Computed values

S-decorated Σ5 (210)[001] symmetric tilt grain boundary in bcc Mo, substituting for Mo, 1.13 solute atoms per nm² | PBEsol + Landauer transport (remark: the same calculation in r2SCAN missed its lab check on pure metals' clean boundaries; may not be converged) | specific resistance added to the clean boundary's 0.002 fΩ m² | specific resistance 0.909 fΩ m² | mean electron reflection probability 53.3 % | Landauer conductance per area 0.5855 ×10¹⁵ S/m²
clean (100) surface of silicon with p(2×2) ordering of buckled dimers, I atom (bonded to Si of the surface) of reacted HI (split into I (on Si) and H (on Si)), coverage 0.85 per nm² | HSE06 ΔSCF on r²SCAN+rVV10 geometries (remark: its lab check passed, but had no case like this; other products may be lower) | core-level I 3d5/2 binding energy (from the vacuum level of the adsorbate-free surface, calibrated to one measured line) 624.52 eV
LaMgCu2 (P63/mmc), r2SCAN structure | PBEsol + Boltzmann transport with a constant mean free path (remark: the same calculation in r2SCAN missed its lab check; so anisotropic that a polycrystal's value can lie far from the mean) | ordinary weak-field Hall coefficient at 295 K (negative if electron-like) (field along a) 2.42 ×10⁻¹⁰ m³/C | ordinary weak-field Hall coefficient at 295 K (negative if electron-like) (field along c) 0.828 ×10⁻¹⁰ m³/C | ordinary weak-field Hall coefficient at 295 K (negative if electron-like) (averaged over directions) 1.89 ×10⁻¹⁰ m³/C
bare m-HfO2(-111) surface, C atom (bonded to 2 H and C, and to Hf of the surface; one of 2 alike) of intact adsorbed C2H4, coverage 0.76 per nm² | PBEsol ΔSCF on r²SCAN+rVV10 geometries (remark: its lab check passed, but had no case like this) | core-level C 1s binding energy (from the vacuum level of the adsorbate-free surface, calibrated to one measured line) 290.10 eV
InGaZnO4 (amorphous, quench rate = 3 K/ps), Zn atom (bonded to 4 O; 3.79 Å from the defect) at an O vacancy (charge +2; the missing O was bonded to 3 Ga; nearest metals Ga at 1.7 Å, Ga at 2.1 Å, Ga at 2.7 Å, Ga at 2.7 Å and In at 3.3 Å) | r²SCAN (remark: not checked against measurements; a learned potential made the glass; includes a lasting rearrangement of the glass; without the cell's charged background, about 0.2 eV higher per unit of positive charge; with the core hole its sign may differ) | initial-state Zn 1s binding-energy shift (relative to its element's mean in the defect-free film) -0.12 eV | initial-state Zn 1s binding-energy shift (relative to the same atom without the defect) 0.07 eV
defective SrTiO3 in the perovskite structure with 1 O vacancy and 2 Ti-site Y per 4 f.u., lowest arrangement found, stress-free, space group Pm, pseudocubic axes a ≤ b ≤ c | r²SCAN+rVV10 (remark: not checked against measurements) | lattice constant a 4.052 Å | lattice constant b 4.064 Å | lattice constant c 4.217 Å | volume per formula unit 69.44 Å³ | mean bond angle at the anions that join octahedra 154.0 degrees | largest deviation of a cell angle from 90° 0.2 degrees
La3Ni4Ga2 (C2/m), r2SCAN structure, axes b < c < a | r²SCAN + SOC + Boltzmann transport with a constant mean free path (remark: not checked against measurements) | transverse orbital magnetoresistance Δρ/ρ (averaged over three axes, with field times mean free path at 100 T nm) 2.7 % | transverse orbital magnetoresistance Δρ/ρ (averaged over three axes, with field times mean free path at 1000 T nm) 69 % | longitudinal orbital magnetoresistance Δρ/ρ (averaged over three axes, with field times mean free path at 100 T nm) 1.4 % | longitudinal orbital magnetoresistance Δρ/ρ (averaged over three axes, with field times mean free path at 1000 T nm) 29 %
zinc-blende GaAs (F-43m), B on As's site, charge 0, atom: As with 4 Ga at 2.40 to 2.49 Å, 4.4 Å from the defect | PBEsol ΔSCF on r²SCAN geometries (remark: such values missed their lab check; one k-point can split like atoms by about 0.3 eV; less sure, as charge may have moved towards the hole) | core-level As 3d binding-energy shift (relative to the perfect crystal) 0.16 eV
gas-phase ion-pair formation e⁻ + Zr(vinyl)(OMe)3 → Zr(vinyl)(OMe)2⁺ + OCH3⁻ + e⁻ | B2GP-PLYP-D3(BJ)//ωB97X-D3(BJ) (remark: not checked against measurements) | thermochemical threshold energy at 0 K 9.20 eV
HF-induced Si–C bond rupture in Si(OH)3-CH2SiH3 (a molecular model of SiC or SiCO) in aqueous media, 3 further explicit waters, etchant at 1 mol/L, dissociative path | ωB97M-V/SMD//B3LYP-D4 (remark: this method missed its lab check; no saddle was found, so a constrained structure stands in for it) | electronic energy of the third transition state relative to the separated reactants (Si-F forms and 3 H transfers) 90.0 kJ/mol
atomic F adsorbed on bare TiN(111), ending in Ti, coverage 1.08 per nm² | r²SCAN+rVV10 (remark: the slab's magnetism is unchecked; the slab's magnetism is probably much exaggerated) | deformation energy of the surface 0.03 eV | interaction energy of the deformed adsorbate and surface -6.48 eV | nonlocal dispersion term of the adsorption energy -0.08 eV | zero-point energy change on adsorption 0.05 eV | highest harmonic wavenumber of the adsorbate 410 cm-1
N on O's site in amorphous In-Ga oxide (In:Ga = 2:1), mean over 4 sites with 1 In + 2 Ga around the replaced O | HSE06 (remark: a learned potential made the glass; not checked against measurements, and a related check on crystals missed) | transition level above valence band (+1/-1) 2.09 eV